monoclinic Bi₂Se₃O₁₀(110) deposited on orthorhombic LaOS(110); r2SCAN+rVV10; work of separation (WoS): 0.74 J m⁻²; shortest nearest-neighbour distance across the interface: 1.73 Å; interface dipole barrier: 0.99 eV
Pbcn V2C(110) on F-43m ZnTe(110); r2SCAN+rVV10 (remark: this method failed a lab check: work of separation); work of separation (WoS): 2.70 J m⁻²
cubic CdSe(110) deposited on tetragonal MgF₂(110); r2SCAN+rVV10; work of separation (WoS): 0.29 J m⁻²; shortest nearest-neighbour distance across the interface: 2.43 Å; interface dipole barrier: 0.00 eV
cubic Ta(110) deposited on rhombohedral B(101̄1); r2SCAN+rVV10 (remark: this method failed a lab check: work of separation); work of separation (WoS): 4.72 J m⁻²
orthorhombic MoO₃(100) deposited on tetragonal Ga₂Te₅(101); r2SCAN+rVV10; work of separation (WoS): 0.20 J m⁻²; shortest nearest-neighbour distance across the interface: 2.12 Å; interface dipole barrier: 0.99 eV
cubic BeTe(110) deposited on cubic BN(110); r2SCAN+rVV10; work of separation (WoS): 0.09 J m⁻²; shortest nearest-neighbour distance across the interface: 1.74 Å; interface dipole barrier: 0.76 eV
monoclinic LaNbO₄(010) deposited on orthorhombic Bi₂S₃(100); r2SCAN+rVV10; work of separation (WoS): 0.41 J m⁻²; shortest nearest-neighbour distance across the interface: 2.55 Å; interface dipole barrier: -0.11 eV
orthorhombic Sr₃Sn₂O₇(100) deposited on cubic AlAs(100); r2SCAN+rVV10; work of separation (WoS): 1.47 J m⁻²; shortest nearest-neighbour distance across the interface: 1.78 Å; interface dipole barrier: -3.56 eV
cubic In₂O₃(100) deposited on orthorhombic Si₂CN₄(100); r2SCAN+rVV10; work of separation (WoS): 1.70 J m⁻²; shortest nearest-neighbour distance across the interface: 1.60 Å; interface dipole barrier: 0.25 eV
TiAl(101) on a K-terminated cubic perovskite-type KMgF₃(001) substrate; r2SCAN+rVV10 (remark: the interface didn't stay intact; this method failed a lab check: a work of adhesion's change between two substrates); interfacial cleavage energy: 0.42 J m⁻²; min(W_sep, 2γ_metal): 0.42 J m⁻²; θ_c: 143 deg
Cu(111) on a molybdenum disilicide-type MoSi₂(110) substrate; r2SCAN+rVV10; interfacial cleavage energy: 3.23 J m⁻²; min(W_sep, 2γ_metal): 3.23 J m⁻²; θ_c: 42 deg; film–substrate separation: 2.06 Å
cubic InP(110) deposited on cubic AlSb(110); r2SCAN+rVV10; interfacial separation energy per unit area: 1.65 J m⁻²; smallest atom-to-atom distance between the two slabs: 2.37 Å; interface dipole potential step: -0.02 eV
Pm-3m SrTl(111) on R-3 CrCl3(0001); r2SCAN+rVV10 (remark: this method failed a lab check: work of separation); work of separation (WoS): 1.06 J m⁻²
tetragonal MoO₂(100) deposited on monoclinic TaON(100); r2SCAN+rVV10 (remark: this method failed a lab check: work of separation); work of separation (WoS): 3.07 J m⁻²
Au(111) on a N-terminated ε-Fe2N-type Ta₂N(0001) substrate; r2SCAN+rVV10; interfacial cleavage energy: 1.28 J m⁻²; min(W_sep, 2γ_metal): 1.28 J m⁻²; θ_c: 87 deg; film–substrate separation: 1.92 Å
W(110) on a sinoite-type Si₂N₂O(010) substrate; r2SCAN+rVV10 (remark: this method failed its lab check); interfacial cleavage energy: 2.77 J m⁻²; min(W_sep, 2γ_metal): 2.77 J m⁻²; θ_c: 107 deg